Compound	Symmetry	Case	Method	Energy of cleavage [J m-2]
rhombohedral WS2	-	2D sheet, 3-layer	MACE-MPA-0+D3(BJ) (machine-learned potential)	0.49
MoSeTe	R3m	2D sheet, 5-layer	PBE+D3(BJ)	0.70
3R-Nb2CS2	-	2D sheet, 2-layer	rev-vdW-DF2	0.41
GeSSe	P3m1	2D sheet, 1 ML	PBE+D3(BJ)	0.36
WMoO6	Pm	2D sheet, 1 ML	rev-vdW-DF2	0.30
GeSb2Se2Te2	R3m	2D sheet, 1 ML	DFT-LDA	0.45
In4Te2SeS	Pm	2D sheet, 1 ML	PBE+D3(BJ)	0.32
LuScO2Br2	P4mm	2D sheet, 2-layer	PBE+D3(BJ)	0.34
CdI2-type HfSe2	-	2D sheet, 3-layer	PET-MAD-S 1.6+D3(BJ) (machine-learned potential)	0.34
YBr	P-3m1	2D sheet, 3-layer	rVV10	0.30
Ga2SeS	P3m1	2D sheet, 2-layer	PET-MAD-S 1.6+D3(BJ) (machine-learned potential)	0.31
MgCdCl4	C2/m	2D sheet, 2-layer	MACE-MPA-0+D3(BJ) (machine-learned potential)	0.22
GeBiSbTe4	R3m	sheet, 2 layers	optB88-vdW	0.45
WTeS	C2/m	2D sheet, 1 ML	PBE+D3(BJ)	0.58
Zn2GeP2Cl2	C2	2D sheet, 1 ML	revPBE+D3(BJ)	0.56
WSeS	C2/m	2D sheet, 3-layer	rev-vdW-DF2	0.39
CdBiO2Cl	P21/m	2D sheet, 1 ML	MACE-MPA-0+D3(BJ) (machine-learned potential)	0.90
In5GaTe3Se3	Cm	2D sheet, 2-layer	r²SCAN+D3(BJ)	0.25
ZnGa2S4	R-3m	2D sheet, 1 ML	PBE+D3(BJ)	0.30
HfPtS2Se2	Pm	2D sheet, 1 ML	r²SCAN+D3(BJ)	0.38
Mo2S3Se	Pm	sheet, 2 layers	r²SCAN+D3(BJ)	0.47
10H-PbI2	P3m1	sheet, 1 layer	PBE+D3(BJ)	0.20
SiH	P-3m1	2D sheet, 4-layer	r²SCAN+D3(BJ)	0.18
In4Se3S	C2/m	sheet, 2 layers	PBE+D3(BJ)	0.30